First-principles data

crystal  space group  case  method  remark  E_surf [J/m²]
Nb3Al(110) surface  Cmcm, orthorhombic  -  DFT (r2SCAN)  -  2.16
scheelite-type AgTcO4(101) surface  -  -  DFT (r2SCAN)  -  0.27
ThPt2Al2(103) surface  P4/nmm, tetragonal  -  DFT (r2SCAN)  -  1.49
Sr24Hf6O35S  P1  (210) surface  DFT (r2SCAN)  -  0.83
K3PdHg2(001) surface  Pnma, orthorhombic  -  DFT (r2SCAN)  perhaps lowered by a distortion  0.26
Nb5Mo5Si6(11-1) surface  Cm, monoclinic  -  DFT (r2SCAN)  -  2.39
NiRhP(101) surface  P4/nmm, tetragonal  NSP calculation  DFT (r2SCAN)  -  1.82
Sc5ZrN6(131) surface  C2/m, monoclinic  -  DFT (r2SCAN)  -  1.43
Sr3W2O9  C2/c  (10-2) surface  DFT (r2SCAN)  -  0.65
ScNiZn(112) surface  Pnma, orthorhombic  NSP calculation  r2SCAN+rVV10  -  1.77
RuGa2(101) surface  Fddd, orthorhombic  -  DFT (r2SCAN)  -  1.73
Cu15Si4(211) surface  I-43d, cubic  -  DFT (r2SCAN)  -  1.59